First-principles data

Within HSE06 (relaxed in HSE06), interstitial H in a non-crystalline In-W-Zn mixed oxide (In:W:Zn = 3:1:2 by moles of metal) (mean over samples) (remark: a learned potential made the glass; the activation energy is too high, to judge by measurements on In-Ga-Zn oxides) is found to have a long-range migration barrier from the deepest site (charge +1) of 1.28 eV.